First-principles data

We ran DFT (r2SCAN) on monoclinic Ta2Te3O14 (#14) and found that its net spin moment is 0.0 μ_B/atom.

When TlSe-type TlInS2 is calculated with hybrid DFT (HSE06), the net spin moment is 0.0 μ_B/atom.

We ran DFT (r2SCAN) on trigonal RbCaAu2As2 (#164) and found that its net spin moment is 0.0 μ_B/atom.

We ran DFT (r2SCAN) on tetragonal Be4ThN4 (#97) and found that its net spin moment is 0.0 μ_B/atom.

We ran r2SCAN+rVV10 on orthorhombic HfTe5 (#63) and found that its net spin moment is 0.0 μ_B/atom.

We ran r2SCAN+rVV10 on Ti3Sn4OsO16 (Pmmm) and found that its net spin moment is 0.0 μ_B/atom.

When trigonal Na2La4Ge2Te3 (#164) is calculated with DFT (r2SCAN), the net spin moment is 0.0 μ_B/atom.

When cubic LaFe4Sb12 (#204) is calculated with DFT (r2SCAN), the net spin moment is 0.0 μ_B/atom.

When triclinic GdSn3V7WO28 (#1) is calculated with DFT (r2SCAN) (remark: the magnetic order is undecided), the net spin moment is 0.2 μ_B/atom.

We ran DFT (r2SCAN) on KTlBa5Nb8O26 (Cm) and found that its net spin moment is 0.0 μ_B/atom.

When InAlCl4 (C2/c) is calculated with DFT (r2SCAN), the net spin moment is 0.0 μ_B/atom.

We ran r2SCAN+rVV10 on tetragonal RbYHf2O6 (#123) and found that its net spin moment is 0.0 μ_B/atom.